Formula  Case  Theory  Remark  Result
a free-standing (001) film of 6 cation layers cut from tetragonal (P42/nmc) Hf0.5Zr0.5O2  indexed on a 3.6 × 3.6 × 5.2 Å cell, Hf and Zr in alternate planes, with 1 H2O taken up on each face per 26 Å² cell  r2SCAN on r2SCAN+rVV10 geometries  not checked against measurements; the film left that phase as it relaxed, and what it became depends on the search  excess energy per surface area (mean of both faces, relative to the crystal and free H2O at 0 K) 0.179 J/m²; energy relative to the bulk monoclinic (P21/c) phase and free H2O at 0 K 161.4 meV per cation
vacuum-separated ZrO2 (101) slab containing 10 cation planes and constructed from the non-centrosymmetric orthorhombic structure (space group Pca2_1)  polar axis along c, clean surfaces, labeled by the as-cut polarization  r2SCAN on r2SCAN+rVV10 geometries  not checked against measurements; the film left that phase as it relaxed, and what it became depends on the search  excess energy per surface area (mean of both faces, relative to the crystal) 1.679 J/m²; energy relative to the bulk monoclinic (P21/c) phase 438.6 meV per cation; vacuum level at the polarization's positive face minus that at its negative face 0.00 eV